Calculated properties

HfRuCoSi (F-43m) / PBEsol / frequency of the lowest Γ-point optical mode (negative values denote imaginary frequencies): 197.8 cm⁻¹
BiSbSe2Te (P21/m), at 3 GPa / PET-OMAD-S+D3(BJ) (machine-learned potential) / frequency of the lowest Γ-point optical mode (negative values denote imaginary frequencies): 41.74 cm⁻¹
Ca3MgO (Pm-3m) / SevenNet-l3i5 (machine-learned potential) / frequency of the lowest Γ-point optical mode (negative values denote imaginary frequencies): 129.9 cm⁻¹
NiIr3Co4 (C222) / r2SCAN / frequency of the lowest Γ-point optical mode (negative values denote imaginary frequencies): 83.59 cm⁻¹